DFT results

At the TASK level, an O vacancy near the interface of orthorhombic HfO2(100) on amorphous SiO2 (1.8 Å into the orthorhombic HfO2 from interface 2, at a site bonded to 3 Hf) (remark: one site in one model; not converged with the cell's size; the same calculation in HSE06 missed its lab check) shows an Et − EV (+2/+1, o-HfO2) of 3.57 eV, an Et − EV (+1/0, o-HfO2) of 3.65 eV and an Et − EV (0/-2, o-HfO2) of 4.65 eV.